First-principles data

Formula; Functional; Energy relative to the initial configuration [eV]
SiO2: α-quartz with 1 B and 2 N added, and 1 O and 1 Si removed, structure 080148; r²SCAN; -1.69